Q: What does PBE give for Al5In2 (100) (C2/m, No. 12) (thickness t = 4.5 Å) (remark: doubtful)?
A: The density of states within about 0.2 eV of the Fermi energy is 0.528 states/eV per atom.

Q: What does r2SCAN give for Cu2AgWTi (110) (I4mm, No. 107) (thickness t = 7.7 Å)?
A: The density of states within about 0.2 eV of the Fermi energy is 0.879 states/eV per atom.

Task: estimate the LDA result for the (001) surface of Ru2Al3 (I4/mmm) (7.1 Å film) (remark: doubtful).
Answer: density of states within about 0.2 eV of the Fermi energy 0.210 states/eV per atom

Q: What does PBE give for a (010) film of Ga8ZnPt (~12 Å thick, indexed on the ordered crystal's axes, outermost Ga replaced by Si)?
A: The density of states within about 0.2 eV of the Fermi energy is 0.386 states/eV per atom.

Q: What does AM05 give for Sb3In2 (P-3m1, No. 164)?
A: The density of states within about 0.2 eV of the Fermi energy is 0.463 states/eV per atom.

Task: estimate the PBE result for a (11-20) film of TaC (film thickness ~11 Å).
Answer: density of states within about 0.2 eV of the Fermi energy 0.599 states/eV per atom

Task: estimate the PBE result for anti-NiAs-type NbN (10-10) (thickness t = 7.6 Å).
Answer: density of states within about 0.2 eV of the Fermi energy 0.440 states/eV per atom

Q: What does PBE give for PtSn4 (Ccce)?
A: The density of states within about 0.2 eV of the Fermi energy is 0.310 states/eV per atom.